Formula	Symmetry	Case	Functional	Volume [Å³ per atom]
trigonal Ta₂WMoSe₈	P3m1	uniaxial [112̄0] strain of +1.5%	PBE+D3(BJ)	20.7